Simulation summary

* SrCd₃O₄ (Pm3̄m, No. 221), cell parameters taken from Cd₃HgO₄: LDA (remark: without LO-TO splitting) highest phonon wavenumber at q = 0 (without LO–TO splitting) 507 cm⁻¹
* ordered In₀.₅Al₀.₅P (I4̄2d, No. 122), (001) in-plane biaxial strain of +1.5%: PBEsol (remark: without LO-TO splitting) highest phonon wavenumber at q = 0 (without LO–TO splitting) 428 cm⁻¹